DFT results

At the r2SCAN+rVV10 level, ferroelectric orthorhombic (Pca2_1) Hf0.5Zr0.5O2(001) sandwiched between RuAl(110) electrodes under short-circuit conditions (8 cation planes thick, ordered alloy, CsCl-type RuAl strained to fit the film, abrupt single-domain model, polarization counted from cubic fluorite, with 1/2 O removed for each outermost cation at its top interface, polarized away from the top interface, planes counted from the interface that the polarization points away from) (remark: not checked against measurements) shows an out-of-plane polar shift between the cation and anion sublattices at cation layer 2 of 0.29 angstrom, an out-of-plane polar shift between the cation and anion sublattices at cation layer 3 of 0.30 angstrom, an out-of-plane polar shift between the cation and anion sublattices at cation layer 4 of 0.30 angstrom, an out-of-plane polar shift between the cation and anion sublattices at cation layer 5 of 0.31 angstrom, an out-of-plane polar shift between the cation and anion sublattices at cation layer 6 of 0.31 angstrom and an out-of-plane polar shift between the cation and anion sublattices at cation layer 7 of 0.32 angstrom.
According to r2SCAN+rVV10, the short-circuited Mo(110)/Pca2_1-HfO2(001)/Mo(110) heterostructure (8 cation planes thick, bcc Mo strained to fit the film, abrupt single-domain model, polarization counted from cubic fluorite, with 1/2 N added for each outermost cation at its top interface, polarized away from the top interface, planes counted from the interface that the polarization points away from) (remark: not checked against measurements) has an out-of-plane polar shift between the cation and anion sublattices at cation layer 2 of 0.29 angstrom, an out-of-plane polar shift between the cation and anion sublattices at cation layer 3 of 0.30 angstrom, an out-of-plane polar shift between the cation and anion sublattices at cation layer 4 of 0.30 angstrom, an out-of-plane polar shift between the cation and anion sublattices at cation layer 5 of 0.31 angstrom, an out-of-plane polar shift between the cation and anion sublattices at cation layer 6 of 0.31 angstrom and an out-of-plane polar shift between the cation and anion sublattices at cation layer 7 of 0.31 angstrom.
According to r2SCAN+rVV10, a shorted capacitor of polar (Pca21) Hf0.5Zr0.5O2 (001) between Mo(110) electrodes (8 cation planes thick, ordered alloy, bcc Mo strained to fit the film, abrupt single-domain model, polarization counted from cubic fluorite, polarized from bottom to top, with one added H atom between cation planes 6 and 7 from the bottom, one per 79 Å², neutral cell, planes counted from the interface that the polarization points away from) (remark: not checked against measurements) has an out-of-plane polar shift between the cation and anion sublattices at cation layer 2 of 0.25 angstrom, an out-of-plane polar shift between the cation and anion sublattices at cation layer 3 of 0.27 angstrom, an out-of-plane polar shift between the cation and anion sublattices at cation layer 4 of 0.27 angstrom, an out-of-plane polar shift between the cation and anion sublattices at cation layer 5 of 0.27 angstrom, an out-of-plane polar shift between the cation and anion sublattices at cation layer 6 of 0.30 angstrom and an out-of-plane polar shift between the cation and anion sublattices at cation layer 7 of 0.35 angstrom.